First-principles data

r2SCAN with HSE06 band edges gives a Tb$_\text{Sr}$ center in strontium orthogermanate (space group Fddd, #70) (growth conditions most conducive to defect formation) a formation energy ΔE$_f$ with the Fermi level at the center of the bandgap of -0.37 eV.
hybrid DFT (HSE06) predicts that VTe4I (space group P-1) has a computed 1L band gap of 0.86 eV.
hybrid DFT (HSE06) gives the (011) surface plane of C$_{16}$H$_{12}$CdN$_{10}$S$_2$ (space group P-1, #2) (H-terminated, with CH beneath, from the bulk band edges) an ionization potential (IP) of 6.3 eV.
DFT (r2SCAN) gives a dilute Al solute in rock-salt ZrC (space group Fm-3m) (remark: it replaces Zr; with a chemical potential of -2.01 eV for the replaced atom) an enthalpy of solution from the pure element of 2.19 eV.